Simulation summary

| formula | space group | case | method | work function [eV] |
|---|---|---|---|---|
| Ni₂Sn | P6₃/mmc | (112̄0) slab, treated as non-magnetic | r2SCAN | 4.65 |
| HfIn | P4/mmm | (110) slab | r2SCAN | 3.97 |
| Y₂InGaGe | Pmc2₁ | (120) slab | r2SCAN | 3.85 |
| CsK₃ | P6₃/mmc | (101̄3) slab | r2SCAN+rVV10 | 2.27 |
| Nb6RhAu | Pm-3 | (111) surface | r2SCAN | 3.86 |
| HfPd | Pm3̄m | (110) slab | r2SCAN | 3.95 |
| Ti₄GeSi₇ | P1̄ | (21̄3) slab | r2SCAN | 4.48 |
| ZrTi₃ | P6₃/mmc | (112̄1) slab | PBEsol | 3.71 |
| B19 MoIr | Pmma | (100) surface | r2SCAN | 4.81 |
| TiAg₃ | Pmmn | (021) slab | r2SCAN | 4.22 |
| Pd₃Pt₂ | I4/mmm | (103) slab | r2SCAN | 5.17 |
| Na₂SnBi | Pbcm | (010) slab | r2SCAN+rVV10 | 2.42 |